Calculated properties

CCSD(T) with measured sublimation enthalpies and rev-vdW-DF2's formation energy of the solid gives the overall reaction Ni(CO)₄ (g) + Al(CH₃)₃ (g) → NiAl (s) + 4CO (g) + 3CH₃ (g) a ΔH_298K for the reaction of 5.61 eV. ωB97M-V with measured sublimation enthalpies predicts that the reaction Pt(CH3)3Cp(g) + CH3CH(CH3)OH(g) → Pt(s) + CH3C(CH3)O(g) + 4 C2H2(g) + 4 H2(g) (remark: this method missed its lab check) has a ΔH_298K for the reaction of 7.75 eV. ωB97M-V with measured sublimation enthalpies gives the net reaction W(CO)₆(gas) + 3 H₂O₂(gas) → W(solid) + 6 CO₂(gas) + 3 H₂(gas) (remark: this method missed its lab check) a ΔH_298K for the reaction of -10.94 eV. ωB97M(2) with measured sublimation enthalpies gives the reaction MoO2(acac)2(g) + 1/3 H2O(g) → Mo(s) + 19/3 CO(g) + 11/3 CH4(g) (acac: acetylacetonate) (remark: the same calculation in ωB97M-V missed its lab check) a ΔH_298K for the reaction of 3.72 eV. CCSD(T) with measured sublimation enthalpies and rev-vdW-DF2's formation energy of the solid gives the reaction W(CO)6(g) + 2/3 Si3H8(g) → WSi2(s) + 6 CO(g) + 8/3 H2(g) a ΔH_298K for the reaction of 1.03 eV. ωB97M-V with measured sublimation enthalpies gives the reaction Ni(Me-amd)2(g) + 2 N2H4(g) → Ni(s) + 8 HCN(g) + 9 H2(g) (Me-amd: N,N'-dimethylacetamidinate) (remark: this method missed its lab check) a ΔH_298K for the reaction of 8.30 eV. ωB97M(2) with measured sublimation enthalpies and rev-vdW-DF2's formation energy of the solid predicts that 5 Ti(CH₃CH(CH₃)O)4 + 3 SiCl₄ → Ti₅Si₃ + 20 CH₃C(CH₃)O + 4 H₂ + 12 HCl (Ti₅Si₃ solid, all other species gaseous) (remark: the same calculation in ωB97M-V missed its lab check) has a ΔH_298K for the reaction of 34.83 eV. ωB97M(2) with measured sublimation enthalpies and rev-vdW-DF2's formation energy of the solid predicts that the reaction 9 Cu(P(CH3)3)(acac)(g) + 13 Al(CH3)3(g) → Cu9Al4(s) + 9 Al(acac)(CH3)2(g) + 9 P(CH3)3(g) + 21 CH3(g) (acac: acetylacetonate) (remark: the same calculation in ωB97M-V missed its lab check) has a ΔH_298K for the reaction of 16.07 eV.